DFT results

Formula, System, Functional, Remark, "Integral reaction energy at this coverage, averaged from zero coverage [eV]"
"bare buckled-dimer Si(100), p(2×2) cell, following chlorine adsorption to 5.1 × 10¹⁴ cm⁻²", "reaction Cl(g) → Cl(surface), periodic surface cell, 1.18 nm² in area", HSE06//r2SCAN+rVV10, r2SCAN+rVV10 missed its lab check on metals, -3.97